Calculated properties

| Crystal | Symmetry | Case | Theory | Defect formation energy at the valence band maximum (q = +3) [eV] | Defect formation energy at the valence band maximum (q = +2) [eV] | Defect formation energy at the valence band maximum (q = 0) [eV] | Defect formation energy at the valence band maximum (q = -1) [eV] |
|---|---|---|---|---|---|---|---|
| ScWN3 (scandium tungsten nitride) | P2_1/m | N-on-W antisite, in equilibrium with the competing phases the host would decompose into | r2SCAN with HSE06 band edges | 1.84 | 2.88 | 4.17 | 5.03 |